Calculated properties

Crystal; Symmetry; System; Theory; Workfunction [eV]
Co6V7 (10-11); #166; 11.9 Å thick; HSE06; 4.2
SrNi3Ge2; P63/mmc; (10-10) surface, 10.4 Å film; HSE06; 4.2
VTaGe (010); #62; 6.8 Å thick; HSE06; 4.2
IrVNbTi (110); #216; 13.1 Å thick; HSE06; 4.5